First-principles data

compound	symmetry	system	theory	result
Sc₆Ir₅Pt	Cmmm	(010) surface, 19.9 Å slab	DFT (LDA)	density of states within about 0.2 eV of the Fermi level 0.556 states/eV per atom
BaCaHf₂O₆	Imm2	V_O⁰ center (site 3 of 3), 30-atom simulation cell, with respect to the elemental phases	DFT-PBEsol	formation energy 6.61 eV
AuInSSe	Cm	-	PBEsol+D3(BJ)	calculated band gap 0.00 eV
Y2Sc2CSb2	I4/mmm	(100) surface, 8.9 Å film	DFT-PBEsol	surface energy 1.23 J/m2